HSE06 predicts that a La-on-Hf substitution (LaHf) in monoclinic HfO2 (P2_1/c) (charge 0, spin 1/2, about C1 symmetry, nucleus: La with 7 O at 2.24 to 2.44 Å, part of the defect, 2.36 Å from the atom with the most spin) (remark: the isotropic part lacks core polarization) has an isotropic ¹³⁹La hyperfine coupling a of 129 MHz and an axial ¹³⁹La hyperfine coupling b (A∥ = a + 2b) of 40.8 MHz. transition-state theory on rev-vdW-DF2//r2SCAN+rVV10 predicts that the reaction [C6H6N]* + WF6 → F* + [C6H6N]WF5 at a full inhibitor layer of aniline (bound by aniline + OH* → C6H6N* + H2O; 4.5 per nm²) on amorphous Al2O3 with 7.2 OH per nm² (1.11 nm² cell, gas at 10 Pa) (remark: not checked against measurements; from a constrained structure, not a true saddle; one patch of a glass that a learned potential made; the slab has a lower form; the top may be a constrained point on the way into the layer; with estimated vibrations) has a Arrhenius activation energy of the reaction from the adsorbed state (400 °C) of 1.90 eV, a log10 of the rate constant of the reaction from the adsorbed state in s⁻¹ (400 °C) of -3.2 and a log10 of the reaction probability per collision (400 °C) of -17.8. r2SCAN+rVV10 gives a 5-atom Al cluster on bare Si(100), with buckled dimers (p(2×2)) (lowest flat-lying form) (remark: the flat form isn't level) a shortest Al-Al distance within the cluster of 2.73 Å, a shortest distance to a surface Si atom of 2.48 Å, a net Hirshfeld spin moment on the cluster of 0.7 μB and an adhesion energy against the free cluster frozen in this shape (positive if bound) of 13.10 eV. B2GP-PLYP-D3(BJ)//ωB97X-D3(BJ) gives the gas-phase dissociation ZnCl2(NHMe2) → ZnCl(NHMe2) + Cl (remark: not checked against measurements) a bond dissociation energy at 0 K of 4.63 eV. optB88-vdW//rev-vdW-DF2 gives the reaction Rh(CH3)(PF3)2* + H* → Rh(PF3)2* + CH4* on Rh(211) (remark: the same calculation in rev-vdW-DF2 missed its lab check; the barrier may be far too high, as the path may not begin at the reactant's lowest pose) an activation barrier from the separately adsorbed reactants of 0.90 eV. rev-vdW-DF2 on r2SCAN+rVV10 geometries predicts that K/h-BN free-standing monolayer with a pentagon-heptagon grain boundary, tilt angle 21.8°, homoelemental N-N bonds (one K atom) (remark: not checked against measurements) has a barrier to pass through the sheet from where it lands (from above) of 7.15 eV, a barrier to pass through the sheet from where it lands (from below) of 7.14 eV and a barrier to pass through the sheet from its deepest site of 7.12 eV. rev-vdW-DF2//r2SCAN+rVV10 gives the reaction Ta(NtBu)(NMe2)3 → Ta(NMe2)3* + NtBu* (Ta(NtBu)(NMe2)3 = (tert-butylimido)tris(dimethylamido)tantalum) on bare Mo(110) (1.12 nm² cell) (remark: not checked against measurements) a reaction energy (from the separated reactants to the adsorbed products, with the surface annealed) of -4.35 eV. HISS gives Co on Ge's site in diamond-cubic Ge (Fd-3m) (net spin 1 μB at charge 0 and 2 μB at charge -1) (remark: may be a broken-symmetry spin state; depends on the cell's size; such values missed their lab check) an emission width at 0 K (electron capture at charge 0) of 0.06 eV and an emission width at 0 K (hole capture at charge -1) of 0.05 eV. binary-encounter-Bethe (BEB) theory on Hartree-Fock orbitals with an ωB97M-V threshold gives gaseous Zn(SiMe3) (name: (trimethylsilyl)zinc) (remark: not checked against measurements) a total electron-impact ionization cross section at 50 eV of 15.5 Å², a total electron-impact ionization cross section at 70 eV of 16.0 Å², a total electron-impact ionization cross section at 100 eV of 15.2 Å², a total electron-impact ionization cross section at 200 eV of 11.9 Å², a total electron-impact ionization cross section at 500 eV of 7.05 Å² and a total electron-impact ionization cross section at 1000 eV of 4.35 Å². ωB97M-V/SMD//B3LYP-D4 with 12 explicit outer waters and a learned potential's vibrations gives the aqueous conversion of [Ta(C3H7NO2)(OH)5] (octahedral, singlet, ligand bound by 1 carboxyl O, protonated at amine N) to [Ta(C3H6NO2)(OH)4] (octahedral, singlet, ligand bound by 1 amine N and 1 carboxyl O) (balanced by liquid water; ligand, in any protonation state: β-alaninate) (remark: not checked against measurements; unsure by about 10 kJ/mol) a standard Gibbs energy change at 25 °C of 22.0 kJ/mol. HSE06 predicts that a Pt interstitial defect (Pt_i) in wurtzite GaN (in its lowest form at each charge) (remark: not checked against measurements) has a transition level above valence band (+1/0) of 1.18 eV, a pressure coefficient of the transition level's height above the valence band (+1/0) of -2 meV/GPa and a pressure coefficient of the transition level's depth below the conduction band (+1/0) of 40 meV/GPa. transition-state theory on r2SCAN+rVV10 gives the reaction C2H2N3* + H2O → triazole + OH* at a full inhibitor layer of 1,2,4-triazole (bound by triazole + OH* → C2H2N3* + H2O; 3.4 per nm²) on OH-terminated amorphous SiO2 (4.1 OH nm⁻²) (1.45 nm² cell, gas at 10 Pa) (remark: this method missed its lab check on layers' densities and losses; one patch of a glass that a learned potential made; the slab has a lower form) a log10 of the rate constant of desorption of the gaseous product in s⁻¹ (250 °C) of 11.5 and a log10 of the reaction probability per collision (250 °C) of -0.5. a collision-limit estimate on CCSD(T)//PBE0-D3(BJ) gives the gas-phase reaction WCl5I → WCl5 + I (remark: not checked against measurements; spin-orbit coupling is treated only roughly) a log10 of an upper bound on the high-pressure rate constant in s⁻¹ (200 °C) of 9.9, a log10 of an upper bound on the high-pressure rate constant in s⁻¹ (300 °C) of 11.1 and a log10 of an upper bound on the high-pressure rate constant in s⁻¹ (400 °C) of 11.9. a collision-limit estimate on ωB97M-V//PBE0-D3(BJ) gives the gas-phase reaction InMe2(SiH3) → InMe2 + SiH3 (remark: not checked against measurements) a log10 of an upper bound on the high-pressure rate constant in s⁻¹ (200 °C) of -11.9, a log10 of an upper bound on the high-pressure rate constant in s⁻¹ (300 °C) of -6.8 and a log10 of an upper bound on the high-pressure rate constant in s⁻¹ (400 °C) of -3.2. B2GP-PLYP-D3(BJ)//ωB97X-D3(BJ) gives the gas-phase ion-pair formation e⁻ + Si(allyl)Me3 → SiMe3⁺ + allyl⁻ + e⁻ (remark: not checked against measurements) a thermochemical threshold energy at 0 K of 8.93 eV. harmonic transition-state theory on RPBE//rev-vdW-DF2 predicts that SiH4_ads → SiH3_ads + H_ads on silicon-terminated NiSi2(111) has a log10 of the forward rate constant in s⁻¹ (200 °C) of 2.2, a log10 of the forward rate constant in s⁻¹ (300 °C) of 3.8, a log10 of the forward rate constant in s⁻¹ (400 °C) of 5.0, a log10 of the backward rate constant in s⁻¹ (300 °C, per site at unit coverages) of -0.3 and a log10 of the reaction probability per collision from the gas (300 °C) of -11.0.